| Formula | Space group | Case | Method | Remark | Result |
|---|---|---|---|---|---|
| baddeleyite-type HfO₂ | - | C_{O} center, O site, CN = 3 (Hf), d_avg = 2.08 Å, M = 1 μB (q = +3), 0 μB (q = +2) | HISS | it has rearranged away from the named sites; one charge is never the lowest (negative U); the spin is unsure; such values missed their lab check | 0 K emission peak width (FWHM) for capture of a CBM electron by the +3 charge state 0.55 eV |
| Si-I | - | Cr_{Si} center, net spin moment: 2 μB for charge 0, 3 μB for charge -1 | HSE06 | may be a broken-symmetry spin state; such values missed their lab check | free-to-bound emission linewidth at 0 K (hole capture in charge state -1) 0.11 eV |
| beta-Si3N4 | P63/m | interstitial Pt, net spin 0 μB at charge +2 and 1 μB at charge +1 | HISS | the spin is unsure; a lower electronic state was found; such values missed their lab check | 0 K emission peak width (FWHM) for capture of a CBM electron by the +2 charge state 0.67 eV |